Simulation summary

Task: estimate the r²SCAN ΔSCF on r²SCAN+rVV10 geometries result for an N atom (bonded to 3 C; one of 2 alike) of intact adsorbed 1,3-dimethylimidazol-2-ylidene on bare (100) face of TiN (0.86 nm⁻² coverage) (remark: not checked against measurements).
Answer: initial-state part of the N 1s shift (relative to N bonded to 3 C in gaseous IMe, after adding the adsorbate-free surface's work function) 1.35 eV

Task: estimate the r²SCAN ΔSCF on r²SCAN+rVV10 geometries result for an N atom (in C6H18N3Si; bonded to 2 C and Si; one of 3 alike) of reacted SiH(NMe2)3 (split into C6H18N3Si (on O) and H (on Ru)) on 0.25 ML O(hcp)/Ru(0001)-(2×2) (0.99 nm⁻² coverage) (remark: not checked against measurements; other products may be lower).
Answer: initial-state part of the N 1s shift (relative to N bonded to 2 C and Si in gaseous SiH(NMe2)3, after adding the adsorbate-free surface's work function) 2.13 eV